Calculated properties

Calculations on Hf(OtBu)4 adsorbed on bare Cu(111) (adsorbed without dissociation, 0.67/nm²) with vdW-DF2 yield a shortest interfacial Hf-Cu bond, adsorbate Hf to substrate Cu of 3.14 Å.